DFT results

Within r²SCAN+rVV10, Cs2CaCl4 [I4/mmm] is found to have a shear modulus of 9 GPa and a Young's modulus of 24 GPa. triclinic Ti7CrZn8N16 [P1, #1] was studied in r²SCANh, where its calculated band gap equals 2.25 eV. The (121) surface of InCrO3 [Pnma] was studied in HSE06, as a correction to r²SCAN+rVV10, where its ionisation energy by HSE06 equals 7.07 eV and its electron affinity by HSE06 at the most stable face equals 3.99 eV. Within PBE0, orthorhombic IrSr23Ba8O32 [Pmmm, #47] is found to have an energy of formation of -2.58 eV/atom. hexagonal VHfB4 [P6/mmm, #191] was studied in DFT-PBEsol, where its density equals 8.68 g/cm³, its energy above competing phases equals 38 meV/atom and its states at Fermi level equals 0.31 per eV per atom. PdAsTe [P213] was studied in DFT (r2SCAN), where its bulk modulus equals 96 GPa. Within DFT (r2SCAN), tetragonal Pd7Fe (112) [I4/mmm, #139] is found to have a work function of 4.78 eV. PdRh2Se4 [C2/m] was studied in r²SCAN+rVV10, where its energy of formation equals -0.43 eV/atom. Within the study of doping limits (r²SCAN, against HSE06's band edges), orthorhombic Ga2GeO5 [Pnnm, #58] is found to have a n-type doping limit below the conduction-band bottom of 0.35 eV and a p-type doping limit above the valence-band top of 2.23 eV. Ni on Hf's site in Hf(CN2)2 [Pbcn] was studied in the study of a defect (r²SCAN, along one configuration coordinate), where its width of the defect's emission band at half its height, at 300 K equals 0.65 eV and its defect's Huang-Rhys factor equals 10.2. sodalite-type Al6Ca4O12Te was studied in DFT (r2SCAN), where its volume equals 16.7 Å³/atom. orthorhombic RuMo5Nb6 [Immm, #71] was studied in DFT (r2SCAN), where its shear modulus equals 94 GPa and its Young's modulus equals 247 GPa. Within DFT (r2SCAN), tetragonal AgCu2Lu2 [P4/mbm, #127] is found to have a net moment of 0.00 μB/atom. tetragonal Pd2SrSb2 (101) [P4/nmm, #129] was studied in r²SCAN+rVV10, where its work function equals 3.32 eV. AuVP2Se6 [P1] was studied in r²SCAN+rVV10, where its density equals 5.54 g/cm³ and its cohesive energy equals 3.50 eV/atom. Within hybrid DFT (HSE06), rhombohedral WTe3O12 [R-3c, #167] is found to have a volume of 11.9 Å³/atom. AgZnGaTe3 [C2221] was studied in DFT (r2SCAN), where its bulk modulus equals 47 GPa. Within DFT (r2SCAN), Mo3Rh4 [Cmcm] is found to have a net moment of 0.00 μB/atom. Within DFT (r2SCAN), the (101) surface of Ti2Ge3 [Cmce] is found to have a work function of 4.45 eV. A dilute Ag solute in monoclinic MoTi5N6 [C2/m, #12] was studied in DFT (r2SCAN), where its heat of solution of Ag equals 3.32 eV, its heat of solution of Ag at saturation equals 3.32 eV and its change of volume by one atom of Ag equals 5.9 Å³. Within the study of adsorption in HSE06 (starting from r²SCAN+rVV10's structures), orthorhombic HfGeTe3 (001) [Pnma, #62] is found to have an adsorption energy of CO by HSE06 of 0.03 eV. Within hybrid DFT (HSE06), scheelite-type calcium selenate is found to have a net moment of 0.00 μB/atom. Within DFT (r2SCAN), MgHf2Ni9 [P4/mmm] is found to have a volume of 12.2 Å³/atom. Within DD-r²SCANH, TiSi2O6 [C2/c] is found to have an excess of the least direct gap over the band gap by DD-r2SCANH of 0.03 eV.